Computed values

formula & system & functional & shortest N-Cu contact [Å] & Bader partial charge on the N solute [e] & normal expansion relative to the clean grain boundary [Å] \\
\hline
nitrogen at a Σ3 (112)[1$\bar{1}$0] symmetrical tilt grain boundary in face-centered cubic copper & interstitial solute, 3.19×10¹⁴ atoms/cm² & r²SCAN & 1.96 & -1.21 & 0.26 \\